Calculated properties

Crystal & System & Method & Minimum Sn-Ir distance from the solute [Å] & Bader charge of the Sn solute [e] & Voronoi volume of the Sn solute [Å3] \\
\hline
Sn solute atom in the Σ7 (321)/[-111] symmetric tilt GB in face-centred cubic Ir & ground-state solute position, one solute per 0.83 nm² of boundary & r²SCAN & 2.57 & 1.14 & 16.8 \\